We ran r2SCAN ΔSCF on r2SCAN+rVV10 geometries on a Cl atom (bonded to Hf; one of 4 alike) of intact adsorbed HfCl4 on dehydrated a-SiO2 (strained, exposed Si sites, 1.4 free OH nm⁻²) (adsorbed at a surface density of 0.69 × 10¹⁴ per cm²) (remark: not checked against measurements; one small patch, and a learned potential made the glass; the surface is metastable, as it has a lower form; at best metastable, as a reacted form is lower) and found that its Cl 2p3/2 core-level shift (CLS) from the line of Cl bound to Hf in gas-phase HfCl4 is -1.15 eV, its Cl 2p3/2 CLS in the initial-state approximation, relative to Cl bonded to Hf in isolated HfCl4 molecules is -0.43 eV and its screening term in ΔE_B(Cl 2p3/2) relative to Hf-bound Cl in HfCl4(g) is -0.72 eV.
When a Cl atom (bonded to In; Cl-In 2.45 Å) of intact adsorbed InCl3 on a-Al2O3 functionalized with OH at 7.2 groups/nm² (adsorbed at a surface density of 0.90 × 10¹⁴ per cm²) is calculated with r2SCAN ΔSCF on r2SCAN+rVV10 geometries (remark: not checked against measurements; one small patch, and a learned potential made the glass; the surface is metastable, as it has a lower form; a bond of the surface opens), the Cl 2p3/2 core-level shift (CLS) from the line of Cl bound to In in gas-phase InCl3 is -2.62 eV, the Cl 2p3/2 CLS in the initial-state approximation, relative to Cl bonded to In in isolated InCl3 molecules is -1.61 eV and the screening term in ΔE_B(Cl 2p3/2) relative to In-bound Cl in InCl3(g) is -1.01 eV.
When a Cl atom (in Cl3Hf; bonded to Hf; one of 3 alike) of the adsorbed product of the step HfCl4 → HfCl3* + Cl* on bare Si(100), with buckled dimers (p(2×2)) (coverage 0.85 per nm²) is calculated with PBEsol ΔSCF on r2SCAN+rVV10 geometries (remark: not checked against measurements; the product may have lower forms), the Cl 2p3/2 core-level shift (CLS) from the line of Cl bound to Hf in gas-phase HfCl4 is -2.59 eV.
When a Cl atom (bonded to Si, and to Ru of the surface) of intact adsorbed SiMe2Cl2 on (2×2)-O_hcp/Ru(0001) at θ_O = 0.25 (adsorbed at a surface density of 0.99 × 10¹⁴ per cm²) is calculated with PBEsol ΔSCF on r2SCAN+rVV10 geometries (remark: not checked against measurements; at best metastable, as a reacted form is lower), the core-level Cl 2p3/2 binding-energy shift (relative to Cl bonded to Si in gaseous SiMe2Cl2, after adding the adsorbate-free surface's work function) is -0.89 eV.